NbWSiC3 (space group P3m1) (-0.8% biaxial strain in the (10-10) plane) was studied in LDA, where its near-Fermi-level density of states (DOS, window half-width ≈ 0.2 eV) equals 0.440 states/eV per atom, its strain energy E_s equals 2.206 meV per atom and its mean biaxial stress (tension positive) equals -3.674 GPa. Zr₂P₂S (space group I4/mmm) was studied in mTASK, where its near-Fermi-level density of states (DOS, window half-width ≈ 0.2 eV) equals 0.143 states/eV per atom.